crystal & system & theory & remark & result \\
\hline
reaction Ru(acac)3* → Ru(CH3C(O)CHC(CH2)O)(acac)2* + H* on Ru(0001) precovered with 5.0 O per nm² & 1.59 nm² cell, acac: acetylacetonate & harmonic transition-state theory on RPBE//rev-vdW-DF2 & may be too fast, as any rise to the separated fragments isn't counted; the reactant is unbound in this method, so this means little & log10(kf/s⁻¹) at 200 °C 11.9; log10(kf/s⁻¹) at 300 °C 12.0; log10(kf/s⁻¹) at 400 °C 12.1 \\
formation of cyclo[C(CH3)(NCH3)N(CH3)Si]* and H* from cyclo[C(CH3)(NCH3)N(CH3)SiH]* on the Ir(111) facet & - & harmonic transition-state theory on rev-vdW-DF2 & this method missed its lab check on barriers; a bond is so stretched that an adsorbate may be little more than its pieces & log10(kf/s⁻¹) at 200 °C 9.0; log10(kf/s⁻¹) at 300 °C 9.7; log10(kf/s⁻¹) at 400 °C 10.3 \\
the reaction C2H6* → 2 CH3* on Mo(321) & - & harmonic transition-state theory on optB88-vdW//rev-vdW-DF2 & the same calculation in rev-vdW-DF2 missed its lab check on barriers & log10(kf/s⁻¹) at 200 °C -3.3; log10(kf/s⁻¹) at 300 °C -0.6; log10(kf/s⁻¹) at 400 °C 1.4; base-10 logarithm of the per-site reverse rate constant in s⁻¹ at 300 °C and unit coverages -10.3; log10 γ at 300 °C, γ = reaction probability per gas-surface collision -12.0 \\
C2H5* dissociation to CH3CH* + H* at the (111) surface of rhodium & - & harmonic transition-state theory on rev-vdW-DF2 & this method missed its lab check on barriers & log10(kf/s⁻¹) at 200 °C 10.5; log10(kf/s⁻¹) at 300 °C 10.8; log10(kf/s⁻¹) at 400 °C 11.1; base-10 logarithm of the per-site reverse rate constant in s⁻¹ at 300 °C and unit coverages 6.9 \\